DFT results

| compound | symmetry | system | theory | remark | result |
|---|---|---|---|---|---|
| wurtzite InN | - | +1.5% (10-10) biaxial strain, out-of-plane dimension fixed | PBEsol | - | mean distance to the nearest neighbour 2.176 Å; shortest distance from In to its first shell of neighbours 2.176 Å; longest distance from In to its first shell of neighbours 2.190 Å |
| trigonal Ga2NP | P3m1 | -3% (0001) biaxial strain, out-of-plane dimension fixed | PBE | - | mean distance to the nearest neighbour 2.057 Å; shortest distance from N to its first shell of neighbours 1.960 Å; longest distance from N to its first shell of neighbours 2.068 Å |
| Ta2Si3C5 | P3m1 | +1.5% uniaxial strain along [0001], other dimensions held | PBE | - | mean distance to the nearest neighbour 1.972 Å; shortest distance from Ta to its first shell of neighbours 2.046 Å; longest distance from Ta to its first shell of neighbours 2.193 Å |
| orthorhombic TiW2ZrSi4 | Pmm2 | with the lattice vectors of TiW2NbSi4 | LDA | - | mean distance to the nearest neighbour 2.528 Å; mean distance from the Zr site to its 12 nearest neighbours 2.809 Å |
| Na2BaNBr | P4/mmm | on the lattice of Na2BaNI | PBEsol | - | mean distance to the nearest neighbour 2.713 Å; mean distance from the Br site to its 12 nearest neighbours 3.584 Å |
| hexagonal CsCdBr3 | - | under +3.6% shear between [11-20] and [1-100] | PBEsol | - | mean distance to the nearest neighbour 2.963 Å; shortest distance from Br to its first shell of neighbours 2.760 Å; longest distance from Br to its first shell of neighbours 2.779 Å |
| rhombohedral ordered GaP0.5As0.5 | R3m | with the lattice vectors of In2PAs | PBE | - | mean distance to the nearest neighbour 2.595 Å; mean distance from the Ga site to its 4 nearest neighbours 2.630 Å |
| matlockite-type BaFBr | - | +2.4% [110] uniaxial strain, lateral dimensions fixed | PBEsol | - | mean distance to the nearest neighbour 2.892 Å; shortest distance from F to its first shell of neighbours 2.656 Å; longest distance from F to its first shell of neighbours 2.656 Å |
| hexagonal ordered Ge1.5Si1.5N4 | P-6 | +3% [0001] uniaxial strain, lateral dimensions fixed | PBEsol | - | mean distance to the nearest neighbour 1.779 Å; shortest distance from Ge to its first shell of neighbours 1.837 Å; longest distance from Ge to its first shell of neighbours 1.864 Å |
| orthorhombic ordered Hf0.5Ti0.5Si | Pmn21 | +2% [100] uniaxial strain, lateral dimensions fixed | PBEsol | - | mean distance to the nearest neighbour 2.536 Å; shortest distance from Hf to its first shell of neighbours 2.663 Å; longest distance from Hf to its first shell of neighbours 2.885 Å |
| Sc2BiSbSe4Te2 | - | 2D sheet, biaxially strained in plane by -1% | PBEsol | - | mean distance to the nearest neighbour 2.785 Å; height between the outermost atoms 6.762 Å; shortest distance from Se to its first shell of neighbours 2.616 Å; longest distance from Se to its first shell of neighbours 3.039 Å |
| tetragonal LiAg3 | I4/mmm | +1.5% (001) biaxial strain, out-of-plane dimension fixed | PBEsol | - | mean distance to the nearest neighbour 2.856 Å; shortest distance from Ag to its first shell of neighbours 2.856 Å; longest distance from Ag to its first shell of neighbours 2.866 Å |
| tetragonal HfZrNbN3 | I4mm | +1.6% (001) biaxial strain, out-of-plane dimension fixed | PBE | - | mean distance to the nearest neighbour 2.229 Å; shortest distance from N to its first shell of neighbours 2.160 Å; longest distance from N to its first shell of neighbours 2.379 Å |
| tetragonal SrScB4C4 | P4/m | -3% [110] uniaxial strain, lateral dimensions fixed | PBEsol | - | mean distance to the nearest neighbour 1.726 Å; shortest distance from Sc to its first shell of neighbours 2.611 Å; longest distance from Sc to its first shell of neighbours 2.729 Å |
| orthorhombic ordered SnS0.5Se0.5 | Pmn21 | +2% (010) biaxial strain, out-of-plane dimension fixed | rev-vdW-DF2 | - | mean distance to the nearest neighbour 2.713 Å; shortest distance from Sn to its first shell of neighbours 2.639 Å; longest distance from Sn to its first shell of neighbours 2.818 Å |
| monoclinic ordered Ga1.5Al0.5O3 | Cm | +2% [010] uniaxial strain, lateral dimensions fixed | PBEsol | - | mean distance to the nearest neighbour 1.844 Å; shortest distance from Al to its first shell of neighbours 1.784 Å; longest distance from Al to its first shell of neighbours 1.816 Å |
| Mn2TeSe | R-3m | +1.5% shear strain between [11-20] and [0001] | PBEsol | - | mean distance to the nearest neighbour 2.665 Å; shortest distance from Se to its first shell of neighbours 2.614 Å; longest distance from Se to its first shell of neighbours 2.646 Å |
| orthorhombic Cu6InBi | Pmm2 | +3% (001) biaxial strain, out-of-plane dimension fixed | PBE | - | mean distance to the nearest neighbour 2.646 Å; shortest distance from Cu to its first shell of neighbours 2.520 Å; longest distance from Cu to its first shell of neighbours 3.306 Å |
| rhombohedral CdZnGe2O6 | R3 | with the lattice vectors of CdZnSn2O6 | PBEsol | - | mean distance to the nearest neighbour 1.981 Å; mean distance from the Ge site to its 6 nearest neighbours 1.993 Å |
| trigonal Hf4Al2CN | P-3m1 | +1.5% (0001) biaxial strain, out-of-plane dimension fixed | PBEsol | - | mean distance to the nearest neighbour 2.427 Å; shortest distance from Al to its first shell of neighbours 2.966 Å; longest distance from Al to its first shell of neighbours 3.252 Å |
| HgZn3Se4 | Cm | on the lattice of HgZn3S4 | PBEsol | doubtful: the cells may differ in a second way, such as a distortion that only some of them made, so their differences needn't come from the stated change | mean distance to the nearest neighbour 2.355 Å; mean distance from the Se site to its 4 nearest neighbours 2.396 Å |
| orthorhombic ordered In0.5Ga0.5Sb | C222 | under +4.5% shear between [010] and [100] | PBEsol | - | mean distance to the nearest neighbour 2.873 Å; shortest distance from Ga to its first shell of neighbours 2.835 Å; longest distance from Ga to its first shell of neighbours 3.168 Å |
| InGaAlAs3 | P3m1 | +1.8% shear strain between [0001] and [11-20] | PBEsol | - | mean distance to the nearest neighbour 2.479 Å; shortest distance from As to its first shell of neighbours 2.446 Å; longest distance from As to its first shell of neighbours 2.627 Å |
| monoclinic Sn6SSe5 | C2/m | with the lattice vectors of Pb6SSe5 | PBE | - | mean distance to the nearest neighbour 3.036 Å; mean distance from the Sn site to its 6 nearest neighbours 3.092 Å |